{"compound": "Mg3CdS4", "space_group": "Pmn21", "method": "r2SCAN+rVV10", "enthalpy of formation [eV per atom]": -1.44}
{"compound": "monocalcium aluminate", "space_group": "P21, No. 4", "method": "r2SCAN+rVV10", "enthalpy of formation [eV per atom]": -3.36, "experiment": "CaAl2O4 (P21/c): formation enthalpy = -2326.3 kJ/mol (298.15 K)"}
{"compound": "NbSbO4", "space_group": "Pbcn", "method": "r2SCAN+rVV10", "enthalpy of formation [eV per atom]": -2.22}
{"compound": "NiIr3Si2", "space_group": "P21/m, No. 11", "method": "r2SCAN", "enthalpy of formation [eV per atom]": -0.52}
{"compound": "ErCu2In", "space_group": "Fm-3m", "method": "PBEsol", "enthalpy of formation [eV per atom]": -0.35}
{"compound": "CaLa2C", "space_group": "P-3m1", "method": "PBEsol", "enthalpy of formation [eV per atom]": -0.06}
{"compound": "MgAl2SiN4", "space_group": "I-42m, No. 121", "method": "r2SCAN+rVV10", "enthalpy of formation [eV per atom]": -1.51}
{"compound": "YbP", "space_group": "Fm-3m", "method": "r2SCAN", "enthalpy of formation [eV per atom]": -1.44}
{"compound": "Y5Ge3C", "space_group": "P63/mcm, No. 193", "method": "r2SCAN", "enthalpy of formation [eV per atom]": -0.86}
{"compound": "NaCu3TiSe4", "space_group": "P-43m, No. 215", "method": "HSE06", "enthalpy of formation [eV per atom]": -0.85}
{"compound": "LiMgAlH6", "space_group": "P321, No. 150", "method": "r2SCAN", "enthalpy of formation [eV per atom]": -0.25, "experiment": "formation enthalpy = -186.4 kJ/mol"}
{"compound": "CaMg8", "space_group": "I4/mmm, No. 139", "method": "r2SCAN", "enthalpy of formation [eV per atom]": 0.00}
{"compound": "12R-Ba4CeMn3O12", "method": "r2SCAN+U", "enthalpy of formation [eV per atom]": -2.80}
{"compound": "NaAlSi2N4", "space_group": "I-4, No. 82", "method": "r2SCAN", "enthalpy of formation [eV per atom]": -1.13}
{"compound": "PdSbTe", "space_group": "P213, No. 198", "method": "rev-vdW-DF2", "enthalpy of formation [eV per atom]": -0.36}
{"compound": "Hf2NbMn8Al", "space_group": "P3m1, No. 156", "method": "r2SCAN", "enthalpy of formation [eV per atom]": -0.14}
{"compound": "LaPd2Al3", "space_group": "P6/mmm", "method": "r2SCAN", "enthalpy of formation [eV per atom]": -0.88}
{"compound": "MnCo5Ga2", "space_group": "I4/mmm, No. 139", "method": "r2SCAN", "enthalpy of formation [eV per atom]": -0.14}
{"compound": "Li3MgAu2", "space_group": "P-3m1, No. 164", "method": "r2SCAN", "enthalpy of formation [eV per atom]": -0.48}
{"compound": "LiLu2Te3", "space_group": "C2/m, No. 12", "method": "r2SCAN+rVV10", "enthalpy of formation [eV per atom]": -1.41}
{"compound": "ZrCu2Al5", "space_group": "I4/mmm", "method": "r2SCAN", "enthalpy of formation [eV per atom]": -0.37}
{"compound": "Hf2ZrN4", "space_group": "Cmcm, No. 63", "method": "HSE06", "enthalpy of formation [eV per atom]": -1.71}
{"compound": "Pb3Dy14S24", "space_group": "C2, No. 5", "method": "HSE06", "enthalpy of formation [eV per atom]": -2.00}
{"compound": "Cu2ZnGeTe2S2", "space_group": "C2, No. 5", "method": "r2SCAN+rVV10", "enthalpy of formation [eV per atom]": -0.35}
{"compound": "Y4AgIn3", "space_group": "P4/mmm, No. 123", "method": "r2SCAN", "enthalpy of formation [eV per atom]": -0.54}
{"compound": "Pr2CuSi2", "space_group": "C2/m", "method": "r2SCAN", "enthalpy of formation [eV per atom]": -0.70}
{"compound": "MgZn2-type TmRu2", "method": "r2SCAN", "enthalpy of formation [eV per atom]": -0.40}
{"compound": "LaMgAl3", "space_group": "I-4m2, No. 119", "method": "r2SCAN", "enthalpy of formation [eV per atom]": -0.36}
{"compound": "BaAs2O6", "space_group": "C2/c, No. 15", "method": "r2SCAN", "enthalpy of formation [eV per atom]": -1.91}
{"compound": "CdBi2", "space_group": "Pnnm, No. 58", "method": "r2SCAN", "enthalpy of formation [eV per atom]": 0.08}
{"compound": "Sr2Ti3O8", "space_group": "Cmmm, No. 65", "method": "r2SCAN", "enthalpy of formation [eV per atom]": -3.38}
{"compound": "Ca3AsP2", "space_group": "P-62m, No. 189", "method": "HSE06+D3", "enthalpy of formation [eV per atom]": -1.26}